First-principles data

Formula & Symmetry & Case & Method & Remark & Result \\
\hline
Mo3VS6Se2 & Imm2 & Te substituting for Se, 1 in 4 & rev-vdW-DF2 & doubtful & density of states N(E) averaged over approximately E$_F$ ± 0.4 eV 0.359 states/eV per atom \\
YBi$_3$O$_4$Se$_2$ & Amm2, no. 38 & - & HSE & - & mean Y–neighbor distance (4 nearest neighbors) 2.274 angstrom \\
ThPt$_2$B$_2$C (1 0 0) surface & I4/mmm, no. 139 & 5.7 Å slab & GGA-PBEsol & - & E$_{vac}$ − E$_F$ 4.38 eV \\
IrPTe & P2$_1$3, no. 198 & - & GGA-PBEsol & - & E$_f$ -0.55 eV/atom \\
Hf$_2$TaNi intermetallic & P4/mmm, no. 123 & - & GGA-PBEsol & - & lowest zone-center optical phonon frequency (negative if imaginary) 91.50 cm-1 \\
NaZnHgGaO4 & I-4 & - & r²SCAN & - & directionally averaged hole effective mass (harmonic mean) 0.633 m₀; NaHg$_2$GaO$_4$–NaZn$_2$GaO$_4$ mixing energy (I$\bar{4}$2m endmembers as reference) -15.02 meV atom⁻¹ \\
CdGeAsP & P1, no. 1 & - & BEEF-vdW & - & density of states N(E) averaged over approximately E$_F$ ± 0.4 eV 0.272 states/eV per atom \\
ScIn3GaN5 & R3m & - & PET-OMat-S (machine-learned potential) & - & E$_f$ -0.37 eV/atom \\
lanthanum zinc gallium germanide LaZn$_2$GaGe & P4/nmm, no. 129 & neutral point defect $\mathrm{V_{Ge}}$, 40-atom simulation cell, with respect to the elemental phases & optB86b-vdW & doubtful: it includes the strain energy of another functional's geometry & ΔE$_f$ 1.31 eV \\
HfTa2Nb2 & R-3m & neutral Nb vacancy, 35-atom cell & r²SCAN & - & density of states N(E) averaged over approximately E$_F$ ± 0.4 eV 1.185 states/eV per atom \\
Ta$_2$VFe intermetallic & P4/mmm, no. 123 & (1 1 0) surface plane, 4.3 Å slab & GGA-PBEsol & - & surface energy per unit area 2.77 J m⁻² \\
tantalum tungsten nitride Ta$_3$W$_4$N$_7$ & P$\bar{6}$m2, no. 187 & point defect $\mathrm{C_{N}}$ (site 4 of 4), 14.3% C-doped & rev-vdW-DF2 & - & density of states N(E) averaged over approximately E$_F$ ± 0.4 eV 0.334 states/eV per atom \\
Ca$_2$HfPt$_4$Ga$_3$ intermetallic & P$\bar{4}$m2, no. 115 & neutral point defect $\mathrm{C_{i}}$, supercell of 30 atoms & GGA-PBEsol & - & density of states N(E) averaged over approximately E$_F$ ± 0.4 eV 0.388 states/eV per atom \\
Ba2CuAsO & P21/m & - & DD-r2SCANH & - & calculated energy gap 1.43 eV \\
titanium niobium germanide TiNb$_2$Ge$_6$ & C222, no. 21 & - & HSE & doubtful: it includes the strain energy of another functional's geometry & E$_f$ -0.43 eV/atom \\
Co$_3$Ni intermetallic & Pm$\bar{3}$m, no. 221 & (1 1 1) surface plane, 10.0 Å slab & rev-vdW-DF2 & - & magnetization M 1.38 μ_B/atom \\
Mn$_7$CrCo intermetallic & Fmm2, no. 42 & - & MACE-MPA-0 (machine-learned potential) & doubtful: the cell and its end members may not have kept one structure & Mn$_8$Co–Cr$_8$Co mixing energy (I4/mmm endmembers as reference) 29.46 meV atom⁻¹ \\
Sr2Pt4PdGa3 & P-4m2 & neutral Pt vacancy (site 3 of 3), 30-atom cell & WC & - & density of states N(E) averaged over approximately E$_F$ ± 0.4 eV 0.446 states/eV per atom \\
Ti$_2$IrAl$_3$ intermetallic & P6$_3$/mmc, no. 194 & neutral point defect $\mathrm{V_{Ti}}$, supercell of 36 atoms & r²SCAN & - & average outward breathing displacement of the defect's nearest neighbours 0.017 angstrom; maximum host-atom displacement Δr$_{max}$ 0.128 angstrom \\
corundum-type V2O3 & R-3c & S substituting for O, 1 in 24 & HSE & - & density of states N(E) averaged over approximately E$_F$ ± 0.4 eV 0.009 states/eV per atom; total spin magnetic moment of the cell 32 μ_B; maximum atom-resolved spin moment 1.672 μ_B \\
Co$_3$PdNi$_3$ intermetallic & I4mm, no. 107 & - & MACE-MPA-0 (machine-learned potential) & - & single-crystal elastic constant C44 130.2 GPa; Voigt-Reuss-Hill Poisson ratio ν$_{VRH}$ 0.291; polycrystalline P-wave velocity 5.987 km/s; polycrystalline transverse sound velocity 3.252 km/s; Debye temperature derived from elastic moduli 475.8 K \\
FeCu8 & I4/mmm & (001) surface, 7.1 Å film & r²SCAN & not the ground state & surface energy per unit area 1.76 J m⁻² \\
Y2ScGaN4 & C2/m & (010) surface, 6.5 Å film & HSE & - & CBM depth below vacuum 1.70 eV \\
NiWP2 & P63/mmc & (10-10) surface, 11.5 Å film & GGA-PBEsol & - & density of states N(E) averaged over approximately E$_F$ ± 0.2 eV 0.430 states/eV per atom \\
tantalum molybdenum nitride TaMo$_7$N$_8$ & Cm, no. 8 & neutral point defect $\mathrm{V_{Mo}}$ (site 4 of 5), 32-atom simulation cell, with respect to the elemental phases & r2SCAN-L & doubtful: it includes the strain energy of another functional's geometry & ΔE$_f$ 0.76 eV \\
KNaCdSnS$_4$ & I$\bar{4}$, no. 82 & - & r²SCAN & - & E$_f$ -1.02 eV/atom \\
ordered ZrSb$_{0.5}$P$_{0.5}$ (11$\bar{2}$0) surface & P6$_3$/mmc, no. 194 & 7.6 Å slab & r²SCAN & - & density of states N(E) averaged over approximately E$_F$ ± 0.2 eV 0.551 states/eV per atom \\
Hg2Zn3Se2Te3 & R3m & (11-20) surface, 8.6 Å film & BEEF-vdW & - & CBM depth below vacuum 4.47 eV \\
NbIr3 & Pm-3m & Co substituting for Ir, 16.7% Co & GGA-PBEsol & - & density of states N(E) averaged over approximately E$_F$ ± 0.4 eV 0.544 states/eV per atom \\
cubic triniobium tin & - & point defect $\mathrm{Ga_{Sn}}$, on 1 of 8 sublattice sites & HSE & - & density of states N(E) averaged over approximately E$_F$ ± 0.4 eV 0.934 states/eV per atom \\
AuSnBi$_2$ intermetallic & Pmmn, no. 59 & (1 0 0) surface plane, 3.9 Å slab & GGA-PBEsol & doubtful & E$_{vac}$ − E$_F$ 4.18 eV \\
francium gold bromide Fr$_5$AuBr$_4$ & I4/mmm, no. 139 & - & HSE & - & a-axis lattice constant 5.307 angstrom; unit-cell edge length c 37.53 angstrom; ρ 5.126 g/cm³; mean nearest-neighbour distance 3.749 angstrom; shortest interatomic distance d$_{min}$ 3.747 angstrom \\